| Compound | Case | Functional | Remark | Result |
|---|---|---|---|---|
| clean (111) facet of Cu | bis(cyclopentadienyl)dimethylhafnium adsorbed, slab cell with a surface area of 0.88 nm² | r2SCAN+rVV10 | - | change in the surface-normal dipole moment per cell on adsorption, positive if its positive end is on the vacuum side 0.50 e Å; ΔΦ$_{ads}$ -1.01 eV; ZPE correction to E$_{ads}$ -0.02 eV; harmonic ΔS of adsorption at 250 °C and 1 bar -180 J/(mol K) |
| Si(100) (2×1) reconstructed surface with every dimer atom capped by one H | acetic acid adsorbed, slab cell with a surface area of 1.18 nm² | r2SCAN+rVV10 | - | change in the surface-normal dipole moment per cell on adsorption, positive if its positive end is on the vacuum side 0.28 e Å; ZPE correction to E$_{ads}$ 0.02 eV; harmonic ΔS of adsorption at 250 °C and 1 bar -145 J/(mol K) |
| methylated amorphous SiO$_2$ as a model for SiOCH, with 2.8 Si–CH$_3$ nm⁻² and 1.4 OH nm⁻² | H2 adsorbed on a full inhibitor layer of bis(dimethylamino)dimethylsilane (bound by SiMe2(NMe2)2 + H* → SiC4H12N* + C2H7N; 0.7 per nm²), slab cell with a surface area of 1.45 nm² | r2SCAN+rVV10 | one patch of a glass that a learned potential made; the slab may have a lower form | change in the surface-normal dipole moment per cell on adsorption, positive if its positive end is on the vacuum side -0.01 e Å; ZPE correction to E$_{ads}$ 0.04 eV; harmonic ΔS of adsorption at 250 °C and 1 bar -66 J/(mol K) |
| clean (0001) facet of Ru | butyltrihydroxysilane adsorbed, slab cell with a surface area of 1.01 nm² | r2SCAN+rVV10 | - | change in the surface-normal dipole moment per cell on adsorption, positive if its positive end is on the vacuum side 0.65 e Å; ΔΦ$_{ads}$ -1.17 eV; ZPE correction to E$_{ads}$ 0.01 eV; harmonic ΔS of adsorption at 250 °C and 1 bar -211 J/(mol K) |
| clean (110) facet of Mo | TaCl5 adsorbed, slab cell with a surface area of 1.12 nm² | r2SCAN+rVV10 | - | change in the surface-normal dipole moment per cell on adsorption, positive if its positive end is on the vacuum side -0.40 e Å; ΔΦ$_{ads}$ 0.60 eV; ZPE correction to E$_{ads}$ 0.00 eV; harmonic ΔS of adsorption at 250 °C and 1 bar -182 J/(mol K) |
| a-Al$_2$O$_3$ (7.2 OH/nm²) | tetrakis(tert-butoxo)hafnium adsorbed, slab cell with a surface area of 2.22 nm² | r2SCAN+rVV10 | includes a surface proton's move; one patch of a glass that a learned potential made; the slab has a lower form | change in the surface-normal dipole moment per cell on adsorption, positive if its positive end is on the vacuum side 0.47 e Å; ZPE correction to E$_{ads}$ 0.18 eV; harmonic ΔS of adsorption at 250 °C and 1 bar -328 J/(mol K) |
| amorphous Si3N4 with 4.3 NH2 and 4.3 NH per nm², carrying the product of Ru(dmbd)(CO)3 → Ru(dmbd)(CO)2* + CO | H2 adsorbed, slab cell with a surface area of 1.16 nm² | r2SCAN+rVV10 | one patch of a glass that a learned potential made; the slab has a lower form | change in the surface-normal dipole moment per cell on adsorption, positive if its positive end is on the vacuum side 0.02 e Å; ZPE correction to E$_{ads}$ 0.06 eV; harmonic ΔS of adsorption at 250 °C and 1 bar -78 J/(mol K) |
| bare TiN(100) | hexafluoroacetylacetone (enol) adsorbed, 1.16 nm² cell | r2SCAN+rVV10 | - | change in the surface-normal dipole moment per cell on adsorption, positive if its positive end is on the vacuum side -0.86 e Å; ΔΦ$_{ads}$ 1.30 eV; ZPE correction to E$_{ads}$ -0.02 eV; harmonic ΔS of adsorption at 250 °C and 1 bar -217 J/(mol K) |